Computed values

| compound | symmetry | case | theory | remark | energy relative to the ferromagnetically initialized configuration [meV per V atom] |
|---|---|---|---|---|---|
| SnVF5 | Immm | spin-unpolarized | GAM | doubtful: it includes the strain energy of another functional's geometry | 1079 |